GaN, complex formed by Cd replacing Ga and Cd replacing Ga (CdGa–CdGa) by r2SCAN -> lowest energy found relative to the nearest pair (charge -2, 4.5 Å apart) -0.28 eV
alpha-Al2O3 (R-3c, No. 167), complex formed by F replacing O and F replacing O (FO–FO) by r2SCAN -> lowest energy found relative to the nearest pair (charge +2, 3.79 Å apart) 0.14 eV, lowest energy found relative to the nearest pair (charge +2, 3.96 Å apart) -0.11 eV, lowest energy found relative to the nearest pair (charge +2, 4.34 Å apart) -0.05 eV